[transition-state theory with Eckart tunneling on r²SCAN-D4//ωB97X-D3(BJ)] reaction MoO2F2 + (CH3)2NNH2 → MoO2(CH3N(CH3)NH)F + HF in the gas phase (remark: the same calculation in ωB97M-V missed its lab check on rates): log10 k_HPL at 100 °C (k in cm³/molecule/s) = -14.8, log10 k_HPL at 200 °C (k in cm³/molecule/s) = -14.9, log10 k_HPL at 300 °C (k in cm³/molecule/s) = -15.0, log10 k_HPL at 400 °C (k in cm³/molecule/s) = -15.0
[rev-vdW-DF2] AbC AbC-stacked ZrSSe/PtSe2 heterobilayer with ZrSSe on top, ordered Se-Zr-S from the bottom, stacking listed bottom to top, anions in uppercase, layers strained to a common in-plane lattice constant (remark: not checked against measurements): electrostatic potential difference (vacuum above minus vacuum below) = 12.3 mV, frequency of the shearing vibration between rigid layers = 21.5 cm⁻¹, interlayer breathing mode frequency in the rigid-layer approximation = 31.5 cm⁻¹
[LAK on r²SCAN geometries] amorphous oxide of In and Zn in the atomic ratio 2:1, O atom (bonded to 2 In and 2 Zn at 2.00 to 2.23 Å), defect-free, melt-quenched sample 7 (remark: such values missed their lab check; a learned potential made the glass): ¹⁷O quadrupole coupling constant (C_Q) = -2.43 MHz
[HSE06 ΔSCF on r²SCAN+rVV10 geometries] α-cristobalite SiO2(101) with 4.9 single silanols per nm², C atom (in C2H7NSi; bonded to 3 H and N; one of 2 alike) of the adsorbed product of the step O-SiH(NMe2)2* + H → O-SiH(NMe2)* + HNMe2 (earlier: SiH(NMe2)3 binds at O-H and loses NMe2 as HNMe2), coverage 0.61 per nm² (remark: not checked against measurements; the product may have lower forms): C 1s core-electron binding energy shift (ΔCEBE) from C attached to 3 H and one N in gaseous (Me2N)3SiH = 0.24 eV
[r²SCAN+rVV10 on rev-vdW-DF2 geometries] bare (111)-oriented iridium surface, ordered monolayer of the sulfonic acid C6H6O3S (R-SO3H → RSO3* + ½ H2, R = phenyl), 2-molecule cell, 3.93 molecules/nm² (remark: not checked against measurements; a thicker slab probably binds a little more strongly): grafting energy per molecule from the vapour onto the ungrafted surface (favourable when negative) = -1.46 eV
[GGA-PBEsol] single Ru atom adsorbed on a pseudomorphic Co bilayer on Rh(111) (remark: it's partly embedded in the top layer; functionals disagree on its spin; the added element's arrangement is assumed): exchange-reaction energy with a surface atom = -0.232 eV
[transition-state theory on PBEsol with r²SCAN+rVV10's prefactor] single Cl adatom on monolayer h-BN (remark: the same calculation in r2SCAN+rVV10 missed its lab check on barriers): k_hop per path along the easiest direction (T = 25 °C) = 7e+08 s⁻¹, k_hop per path along the easiest direction (T = 100 °C) = 3.8e+09 s⁻¹, k_hop per path along the easiest direction (T = 250 °C) = 2.6e+10 s⁻¹, k_hop per path along the easiest direction (T = 400 °C) = 7.5e+10 s⁻¹
[ωB97M-V/SMD//B3LYP-D4] Si-H oxidation in Si(SiH3)F2-H by H2O2 with HF in water (Si cluster model), 3 additional explicit water molecules, 1 M preassociated etchant, stepwise oxidation (remark: this method missed its lab check; in ωB97M-V/SMD it lies below a neighboring minimum, so is no barrier from that side): G_rel of the Si–O bond-forming, H-transfer transition state TS1 (25 °C, zero at separated reactants) = 34.9 kJ/mol
[PBEsol ΔSCF on r²SCAN+rVV10 geometries] β-Si3N4(0001) (6.0 NH2/nm², 6.0 NH/nm²), N atom (in Cl3H5HfN3Ti; bonded to 2 H and Hf; donating an H bond to N) of the adsorbed product of the step Hf-N-H* + TiCl4 → Hf-N-TiCl3* + HCl (earlier: HfCl4 binds at N-H and loses Cl as HCl, then NH3 replaces the grafted group's Cl with NH2, releasing HCl (three times)), coverage = 0.67/nm2 (remark: its lab check passed, but had no case like this; the product may have lower forms): binding energy E_b of the nitrogen 1s level with respect to the vacuum level of the surface without adsorbates (calibrated to one measured line) = 401.07 eV, N 1s BE shift from the substrate signal = 0.52 eV
[RPBE//rev-vdW-DF2] surface reaction SiHN(CH2CH(CH3)(O))(CH3)2(ads) → dmap(ads) + SiH(ads) on Ni(111), dmap: 1-dimethylamino-2-propoxide (remark: not checked against measurements): reaction energy at infinite separation of the adsorbed species = -0.20 eV
[RPBE//rev-vdW-DF2] the reaction H2O* + I* → HI* + OH* on Si-terminated Mo5Si3(110): activation barrier with respect to the separately adsorbed reactants = 1.07 eV
[r²SCAN] PdSi (space group Pnma), MnP prototype, b < a < c setting, [001] tensile loading, other stresses relaxed to zero: deformation energy ΔE at 1% strain in tension = 0.6 meV atom⁻¹, deformation energy ΔE at 2.5% strain in tension = 3.8 meV atom⁻¹, deformation energy ΔE at 5% strain in tension = 13.6 meV atom⁻¹, deformation energy ΔE at 7.5% strain in tension = 28.7 meV atom⁻¹, deformation energy ΔE at 10% strain in tension = 48.5 meV atom⁻¹, deformation energy ΔE at 12.5% strain in tension = 71.2 meV atom⁻¹